Formula  Symmetry  System  Functional  Remark  Result
SnAlSc6  No. 123  -  r²SCAN  -  unit-cell parameter a 4.467 Å; c-axis length 8.942 Å
AlAgSSe  No. 24  Ge substituting for Al (GeAl), sublattice concentration 1/8  GGA-PBEsol  -  energy of substitution 2.48 eV
ZnAg2La(11-20) surface  No. 166  11.4 Å thin film  r²SCAN+D4  -  surface energy per unit area 1.11 J m⁻²
InPtF6  No. 12  Ge substituting for In (GeIn), sublattice concentration 1/4  HSE06+D3(BJ)  doubtful: it relaxed to a cell whose proportions differ from the given one's by over 8%  DOS within ~0.4 eV of EF 0.164 states/eV per atom
Pd3PtSi8  C2/m  -  r²SCAN  -  ΔHf -0.24 eV per atom
TaSe2  P-6m2  Mg substituting for Ta (site 3 of 3), 1 in 16  rVV10  -  energy of substitution 1.14 eV
Cu2NiCo(11-20) surface  No. 166  6.2 Å thin film  HISS  doubtful: it includes the strain energy of another functional's geometry  surface energy per unit area 1.32 J m⁻²
AgRu5Sc6  No. 71  -  GGA-PBEsol  -  bulk modulus B 145 GPa
RbCoBiCl6  P312  (11-20) surface, 13.4 Å film  r²SCAN+rVV10  -  EA 4.71 eV
Cu2Pd6Ge  No. 12  Bi substituting for Ge (BiGe), sublattice concentration 1/4  r²SCAN  -  energy of substitution 1.04 eV
KZrF5  Immm  -  SevenNet-l3i5+D3(BJ) (machine-learned potential)  -  bulk modulus B 32 GPa
BiSeO  No. 139  P substituting for Se (PSe), sublattice concentration 1/10  r²SCAN  -  net magnetic moment of the simulation cell (spin only) 1 μ_B; largest atomic spin magnetic moment 0.183 μ_B
IrSrSi(001) surface  No. 198  6.4 Å thin film  GGA-PBEsol  -  surface energy per unit area 1.25 J m⁻²
B2NP  No. 115  -  LDA  doubtful  average ε∞ 8.098; n_avg (long-wavelength limit, mean over directions) 2.846
MgNi3  P63/mmc  (0001) surface, 4.1 Å film  GGA-PBEsol  -  DOS within ~0.2 eV of EF 1.375 states/eV per atom; spin polarization near EF -60.87 %; largest atomic spin magnetic moment 0.521 μ_B; magnetocrystalline anisotropy energy (positive for an easy axis) -0.042 meV per atom; magnetocrystalline anisotropy energy per unit film area (positive for an easy axis) -0.234 mJ/m²; orbital magnetic moment μL of the most magnetic species 0.042 μ_B
Sn2Ni2Sr2N(010) surface  No. 12  8.3 Å thin film  HSE  -  DOS within ~0.2 eV of EF 0.490 states/eV per atom
lithium niobate-type ZnGeO3  -  Sn substituting for Ge (SnGe), sublattice concentration 1/8  r²SCAN  -  unit-cell parameter a 5.049 Å; c-axis length 13.20 Å; average nearest-neighbor distance at the 6-coordinate dopant site 2.038 Å; ΔV_atom/V_atom 2.483 %
Ru3TaGe2  No. 123  -  PET-OMAD-S (machine-learned potential)  -  atomic volume 14.1 A^3/atom
MoNb2Ge2  No. 127  -  SCAN  -  DOS within ~0.4 eV of EF 0.597 states/eV per atom
SnCu2Te3(100) surface  No. 44  4.3 Å thin film  HSE  -  calculated smallest direct gap 1.019 eV
Zn9Mg2Ca(100) surface  No. 12  4.2 Å thin film  BEEF-vdW  -  work function φ 4.17 eV
BeCd3Te4  I-42m  (100) surface, 9.4 Å film  HSE  -  ionization energy 5.86 eV
Zn8Ta(100) surface  No. 139  4.1 Å thin film  r²SCAN+SOC  -  work function φ 4.32 eV
In7N2P2Sb3  No. 160  neutral In vacancy (VIn) (site 1 of 7), pure-element reservoirs, 42-atom supercell  r²SCAN+SOC  doubtful: it includes the strain energy of another functional's geometry  formation enthalpy 0.22 eV